Within DFT-r2SCAN, Ga4AlN2P3 in R3m (remark: without LO-TO splitting) is found to have a top optical phonon of 701 cm⁻¹.

Within HSE12, LaSe₂ in C2/m, monoclinic (remark: without LO-TO splitting) is found to have a top optical phonon of 251 cm⁻¹.